DFT results

A (110) slab of Au4Si (about 8 Å thick, with Cu for the outermost Au) was studied in optB88-vdW, where its electron affinity equals 4.98 eV.
Within LDA, Ta4Al2CN (space group P-3m1) (remark: doubtful: it includes the strain energy of another functional's geometry) is found to have a formation energy of -0.77 eV per atom.
Within SevenNet-l3i5 (machine-learned potential), gamma-molybdenum monocarbide (space group P-6m2) is found to have a shear modulus (Hill average) of 154.6 GPa, a Young's modulus (Hill average) of 406.7 GPa, an elastic constant C11 of 538.8 GPa, an elastic constant C12 of 285.8 GPa, an elastic constant C13 of 219.3 GPa and an elastic constant C33 of 807.4 GPa.
Sb substituting for Au in Ti3AuH3 (space group Pm-3n) (1 in 4) was studied in GGA-PBEsol, where its substitution energy equals -0.01 eV.
A S substitutional on O (SO) (site 5 of 8) in Zn6CdMgO8 (space group Pm) (1 in 16) was studied in LDA, where its computed widest gap near the Fermi level equals 0.557 eV and its computed gap between filled and empty levels equals 0.557 eV.
A sheet of ZrSnS3Se (space group Pmn21) (3 layers) was studied in HISS+SOC (remark: doubtful), where its ionization potential equals 7.04 eV.
Within r²SCAN, a neutral Al vacancy (VAl) in AlHf4C2Se (space group P-6m2) (32-atom cell) is found to have a mean outward shift of the defect site's first shell of neighbours of 0.008 Å and a largest shift of a host atom of 0.155 Å.
The (11-20) surface of Sr2SbBr (space group R-3m) (7.1 Å film) was studied in BEEF-vdW, where its ionization potential equals 3.72 eV.